## amorphous 1:2:1 indium-gallium-zinc oxide, Ga atom (bonded to 4 O at 1.83 to 1.84 Å), quenched, defect-free, sample ID 8
r2SCAN with semicore states results
remark: such values missed their lab check; a learned potential made the glass; the sign means little, as η is near 1
⁷¹Ga quadrupole coupling C_Q (eQV_zz/h): -3.6 MHz

## amorphous 1:4:1 indium-gallium-zinc oxide, Ga atom (bonded to 5 O at 1.89 to 1.97 Å), quenched, defect-free, sample ID 7
r2SCAN with semicore states results
remark: such values missed their lab check; a learned potential made the glass
⁷¹Ga quadrupole coupling C_Q (eQV_zz/h): -22.5 MHz

## amorphous In-Ga-Zn oxide (In:Ga:Zn = 2:1:3), Ga atom (bonded to 5 O; to 4 O without the defect; 2.38 Å from the defect) at an O vacancy (charge +2; the missing O was bonded to 1 Ga and 2 Zn; nearest metals Zn at 2.0 Å, Ga at 2.4 Å, Zn at 2.7 Å, Zn at 2.8 Å and Ga at 3.3 Å)
r2SCAN results
remark: such values missed their lab check; a learned potential made the glass; includes a lasting rearrangement of the glass
⁷¹Ga quadrupole coupling C_Q (eQV_zz/h): -27.7 MHz
EFG asymmetry parameter η: 0.56

## amorphous Ga-Zn-O with Ga:Zn = 1:1, Ga atom (bonded to 4 O at 1.81 to 1.89 Å), quenched, defect-free, sample ID 4
LAK on r2SCAN geometries results
remark: such values missed their lab check; a learned potential made the glass
⁷¹Ga quadrupole coupling C_Q (eQV_zz/h): 16.7 MHz

## amorphous Ga2O3, Ga atom (bonded to 5 O; 3.79 Å from the defect) at interstitial H (charge +1; as a hydroxyl; nearest metals Ga at 2.3 Å, Ga at 2.3 Å, Ga at 2.5 Å, Ga at 2.5 Å and Ga at 3.1 Å)
HSE06 on r2SCAN geometries results
remark: such values missed their lab check; a learned potential made the glass
⁷¹Ga quadrupole coupling C_Q (eQV_zz/h): 8.2 MHz

## amorphous In-Ga-O with In:Ga = 1:5, Ga atom (neighbours O at 1.84, 1.85 and 1.89 Å; H at 1.57 Å; nearest metal Ga at 2.95 Å; 1.57 Å from the defect) at an O vacancy holding one H (charge -1; as H on metal; the missing O was bonded to 3 Ga; nearest metals Ga at 1.4 Å, Ga at 1.9 Å, Ga at 2.0 Å, Ga at 3.2 Å and Ga at 3.5 Å)
r2SCAN results
remark: such values missed their lab check; a learned potential made the glass; metals trap two of the electrons, and in HSE06 such forms are almost never as stable as charge +1
⁷¹Ga quadrupole coupling C_Q (eQV_zz/h): -19.2 MHz
EFG asymmetry parameter η: 0.59

## amorphous 3:1:2 indium-gallium-zinc oxide, Ga atom (bonded to 4 O; 3.89 Å from the defect) at an O vacancy holding two H (charge +2; as one H on metal and a hydroxyl; the missing O was bonded to 4 In; nearest metals In at 2.1 Å, In at 2.3 Å, In at 2.3 Å, In at 2.6 Å and Ga at 3.5 Å)
LAK on r2SCAN geometries results
remark: such values missed their lab check; a learned potential made the glass
⁷¹Ga quadrupole coupling C_Q (eQV_zz/h): 11.5 MHz

## amorphous In-Ga-O with In:Ga = 1:1, Ga atom (bonded to 4 O; 2.90 Å from the defect) at an O vacancy (charge +2; the missing O was bonded to 1 In and 2 Ga; nearest metals In at 2.4 Å, Ga at 2.9 Å, In at 3.3 Å, Ga at 3.4 Å and Ga at 3.5 Å)
HSE06 on r2SCAN geometries results
remark: such values missed their lab check; a learned potential made the glass; includes a lasting rearrangement of the glass
⁷¹Ga quadrupole coupling C_Q (eQV_zz/h): 27.3 MHz

## amorphous 2:1:2 indium-gallium-zinc oxide, Ga atom (bonded to 5 O at 1.88 to 2.02 Å), quenched, defect-free, sample ID 6
r2SCAN with semicore states results
remark: such values missed their lab check; a learned potential made the glass
⁷¹Ga quadrupole coupling C_Q (eQV_zz/h): 30.4 MHz

## amorphous In-Ga-O with In:Ga = 3:1, Ga atom (bonded to 6 O; 2.93 Å from the defect) at interstitial H (charge -1; as H on metal; nearest metals In at 1.8 Å, In at 2.3 Å, Ga at 2.4 Å, Ga at 2.6 Å and Ga at 2.9 Å)
r2SCAN results
remark: such values missed their lab check; a learned potential made the glass; it may ionize in a larger cell; usually not the lowest form at this charge; the sign means little, as η is near 1
⁷¹Ga quadrupole coupling C_Q (eQV_zz/h): -14.1 MHz
EFG asymmetry parameter η: 0.90

## amorphous 2:3:1 indium-gallium-zinc oxide, Ga atom (bonded to 4 O; 2.78 Å from the defect) at an O vacancy holding one H (charge +1; as H on metal; the missing O was bonded to 1 In and 2 Ga; nearest metals Ga at 1.6 Å, In at 2.5 Å, Ga at 2.8 Å, Ga at 2.8 Å and In at 3.2 Å)
r2SCAN results
remark: such values missed their lab check; a learned potential made the glass; includes a lasting rearrangement of the glass
⁷¹Ga quadrupole coupling C_Q (eQV_zz/h): 17.7 MHz
EFG asymmetry parameter η: 0.34

## amorphous Ga-Zn-O with Ga:Zn = 5:1, Ga atom (bonded to 4 O; 3.92 Å from the defect) at an O vacancy with one H 3.9 Å away (charge +1; as H on metal; the missing O was bonded to 3 Ga; the metals nearest to the vacant site are Ga at 1.8 Å, Ga at 2.1 Å, Ga at 2.4 Å, Ga at 2.9 Å and Ga at 3.2 Å)
LAK on r2SCAN geometries results
remark: such values missed their lab check; a learned potential made the glass
⁷¹Ga quadrupole coupling C_Q (eQV_zz/h): -19.8 MHz

## amorphous In-Ga-Zn oxide (In:Ga:Zn = 5:1:6), Ga atom (bonded to 4 O; 2.80 Å from the defect) at interstitial H (charge -1; as a hydroxyl; nearest metals In at 2.7 Å, Zn at 2.7 Å, Ga at 2.8 Å, Zn at 2.8 Å and Zn at 3.3 Å)
LAK on r2SCAN geometries results
remark: such values missed their lab check; a learned potential made the glass; it may ionize in a larger cell; metals trap two of the electrons, and in HSE06 such forms are almost never as stable as charge +1
⁷¹Ga quadrupole coupling C_Q (eQV_zz/h): 17.7 MHz

## amorphous Ga-Zn oxide (Ga:Zn = 2:1), Ga atom (bonded to 4 O; 3.24 Å from the defect) at an O vacancy holding one H (charge +1; as H on metal; the missing O was bonded to 2 Ga and 1 Zn; nearest metals Zn at 1.9 Å, Ga at 2.0 Å, Ga at 2.5 Å, Ga at 3.1 Å and Ga at 3.2 Å)
HSE06 on r2SCAN geometries results
remark: such values missed their lab check; a learned potential made the glass
⁷¹Ga quadrupole coupling C_Q (eQV_zz/h): 15.3 MHz

## amorphous In-Ga-O with In:Ga = 1:2, Ga atom (bonded to 4 O; 2.22 Å from the defect) at interstitial H (charge -1; as H on metal; nearest metals Ga at 1.6 Å, Ga at 2.2 Å, Ga at 2.6 Å, In at 2.8 Å and Ga at 3.1 Å)
r2SCAN results
remark: such values missed their lab check; a learned potential made the glass; usually not the lowest form at this charge
⁷¹Ga quadrupole coupling C_Q (eQV_zz/h): -28.9 MHz
EFG asymmetry parameter η: 0.81

## amorphous 1:3:6 indium-gallium-zinc oxide, Ga atom (bonded to 4 O at 1.83 to 1.92 Å), quenched, defect-free, sample ID 8
LAK on r2SCAN geometries results
remark: such values missed their lab check; a learned potential made the glass
⁷¹Ga quadrupole coupling C_Q (eQV_zz/h): 15.7 MHz

## amorphous In-Ga-Zn oxide (In:Ga:Zn = 3:2:1), Ga atom (bonded to 5 O; 3.39 Å from the defect) at an O vacancy (charge 0; the missing O was bonded to 1 In and 2 Ga; nearest metals Ga at 1.5 Å, In at 1.9 Å, Ga at 2.2 Å, Ga at 3.4 Å and Ga at 3.5 Å)
LAK on r2SCAN geometries results
remark: such values missed their lab check; a learned potential made the glass; the sign means little, as η is near 1
⁷¹Ga quadrupole coupling C_Q (eQV_zz/h): 17.1 MHz

## amorphous In-Ga-O with In:Ga = 2:1, Ga atom (bonded to 4 O; 3.40 Å from the defect) at interstitial H (charge -1; as H on metal; nearest metals In at 1.7 Å, In at 2.7 Å, In at 2.9 Å, In at 3.3 Å and In at 3.4 Å)
r2SCAN results
remark: such values missed their lab check; a learned potential made the glass; usually not the lowest form at this charge; includes a lasting rearrangement of the glass
⁷¹Ga quadrupole coupling C_Q (eQV_zz/h): 15.8 MHz
EFG asymmetry parameter η: 0.50

## amorphous Ga-Zn oxide (Ga:Zn = 1:5), Ga atom (bonded to 4 O; 3.07 Å from the defect) at interstitial H (charge -1; as H on metal; nearest metals Zn at 1.7 Å, Zn at 1.8 Å, Zn at 2.9 Å, Zn at 3.0 Å and Ga at 3.1 Å)
LAK on r2SCAN geometries results
remark: such values missed their lab check; a learned potential made the glass; usually not the lowest form at this charge
⁷¹Ga quadrupole coupling C_Q (eQV_zz/h): -12.4 MHz